We ran SCAN on SnBiSe [P3m1] (remark: doubtful: it includes the strain energy of another functional's geometry) and found that its E_f is -0.22 eV atom⁻¹.
We ran DFT (PBEsol) on orthorhombic Co5NiGa6 (010) [No. 65] (film thickness 18.1 Å) and found that its DOS near EF (about ±0.2 eV) is 0.607 states/eV per atom, its spin polarisation of the electronic states near the Fermi level is 11.16 % and its maximum local spin moment is 0.259 μ_B.
We ran r2SCAN meta-GGA on a S substitutional on C (S_C) (site 3 of 3) in rhombohedral Ti8C5 [No. 166] (1 out of 10) and found that its substitutional energy is 0.15 eV.
We ran HSE03 on cubic HfNi4Au [No. 216] and found that its DOS near EF (about ±0.4 eV) is 0.472 states/eV per atom.